Sb at the C position (Sb(C)) in cubic niobium monocarbide (NbC) (Fm-3m, no. 225) was studied in r²SCAN, where its q_Bader(Sb) equals -0.70 e, its Sb magnetic moment equals 0 Bohr magnetons, its Ω_rel equals 20.4 Å³, its d_min(Sb-Nb) equals 2.54 Å and its d_min(Sb-C) equals 3.19 Å. Within r²SCAN, an extra Sb atom in phosphosilicate glass with one P to eight Si (charge +1, mean over cells' lowest sites) (remark: the glass is a bond-switching model) is found to have a net atomic charge of Sb from Bader analysis of 1.25 e and a spin moment of the whole cell (N↑ − N↓) of 1.3 Bohr magnetons. Within r²SCAN, Sb on a lattice site (Sb(Mo)) in cubic molybdenum (Mo) (Im-3m, no. 229) is found to have a q_Bader(Sb) of -0.49 e, a Sb magnetic moment of 0 Bohr magnetons, an Ω_rel of 3.6 Å³ and a d_min(Sb-Mo) of 2.79 Å.